crystal & symmetry & system & theory & remark & result \\
\hline
Bi3SbSTe5 & R3m & - & rev-vdW-DF2 & - & reciprocal of the direction-averaged inverse hole effective mass 0.196 m₀ \\
C10H8BrN3O2 & P21/m & +1% biaxial strain in the (001) plane & vdW-DF-cx & doubtful: the k-points may have missed a band edge, or a crossing of bands & reciprocal of the direction-averaged inverse hole effective mass 5.958 m₀ \\
Pb2ScBiO6 & R-3 & - & WC & doubtful & reciprocal of the direction-averaged inverse hole effective mass 1.206 m₀ \\
Lu2MoWN6 & R3 & - & r²SCAN & doubtful & reciprocal of the direction-averaged inverse hole effective mass 0.930 m₀ \\
C6H8Te4 & P1 & at 4 GPa & LDA & - & reciprocal of the direction-averaged inverse hole effective mass 0.781 m₀ \\
Rb2CaMgSb2 & P-4m2 & - & PBEsol & doubtful & reciprocal of the direction-averaged inverse hole effective mass 0.814 m₀ \\
GeClBr & C2/m & - & r2SCAN+rVV10 & - & reciprocal of the direction-averaged inverse hole effective mass 1.692 m₀ \\
Na2MgH4 & I4/mmm & - & HSE06 & doubtful & reciprocal of the direction-averaged inverse hole effective mass 0.957 m₀ \\
Pb2HfS4 & Pbam & - & mBEEF & doubtful & reciprocal of the direction-averaged inverse hole effective mass 0.554 m₀ \\
MgCr3VSe8 & R3m & - & r²SCAN & doubtful: the gap is so narrow that the bands may be inverted & reciprocal of the direction-averaged inverse hole effective mass 0.763 m₀ \\
SrRuTeO6 & P312 & - & SCAN & - & reciprocal of the direction-averaged inverse hole effective mass 1.950 m₀; highest spin magnetic moment among all atomic sites 1.500 μ_B \\
Cd4Be3S6Se & R3m & - & PBEsol & - & reciprocal of the direction-averaged inverse hole effective mass 0.463 m₀ \\
bismuthyl fluoride & P3m1 & - & rev-vdW-DF2 & - & reciprocal of the direction-averaged inverse hole effective mass 1.651 m₀; median optical transition energy E_med 5.612 eV \\
SrAg2Te2 & P-3m1 & - & r2SCAN-L & - & reciprocal of the direction-averaged inverse hole effective mass 0.285 m₀ \\
wolframite-type magnesium molybdate & - & - & r²SCAN & doubtful & reciprocal of the direction-averaged inverse hole effective mass 2.947 m₀ \\
MgTl2SiTeSe3 & Cm & - & PBEsol & - & reciprocal of the direction-averaged inverse hole effective mass 0.398 m₀; median optical transition energy E_med 3.816 eV \\
indium selenobromide & P63mc & - & r2SCAN+D3(BJ) & - & reciprocal of the direction-averaged inverse hole effective mass 0.599 m₀ \\
Ga6S2OSe6 & Imm2 & - & HLE16 & doubtful & reciprocal of the direction-averaged inverse hole effective mass 2.636 m₀ \\
β-NaFeO2-type magnesium silicon nitride & - & uniaxial strain ∥ [001]: +1.6%, transverse dimensions constant & r²SCAN & - & reciprocal of the direction-averaged inverse hole effective mass 1.445 m₀; E_strain 2.687 meV/atom; uniaxial stress (tension positive) 5.449 GPa \\
SbGaBr6 & R-3 & - & r²SCAN & doubtful & reciprocal of the direction-averaged inverse hole effective mass 1.208 m₀ \\
CaLaPTe & R3m & - & PBEsol & - & reciprocal of the direction-averaged inverse hole effective mass 0.365 m₀; GH 32.66 GPa; Young's modulus (Voigt–Reuss–Hill average) 81.73 GPa; C11 99.27 GPa; C12 30.47 GPa \\
Tl3SeO4F & I4/mcm & ε_[001] = -1.2%, uniaxial & PBEsol & - & reciprocal of the direction-averaged inverse hole effective mass 0.855 m₀; E_strain 0.285 meV/atom; uniaxial stress (tension positive) -0.331 GPa \\
Ag2HgZrS2Te2 & C2 & - & TASK & - & reciprocal of the direction-averaged inverse hole effective mass 0.855 m₀ \\
Bi3AsS2Te4 & R3m & - & r2SCAN+D3(BJ) & - & reciprocal of the direction-averaged inverse hole effective mass 0.494 m₀ \\